Calculated properties

Within PBEsol+SOC, Rb2Na2SeTe [P4mm] is found to have a computed bandgap of 1.62 eV.